| compound | space group | method | modulus of rigidity (G) [GPa] | Young's modulus E [GPa] | Poisson's ratio | theoretical density [g/cm³] | bulk modulus B [GPa] | universal anisotropic index |
|---|---|---|---|---|---|---|---|---|
| SrPdCu2Ga | #44 | r2SCAN meta-GGA | 16.6 | 46.4 | 0.40 | 6.94 | 78.0 | 0.96 |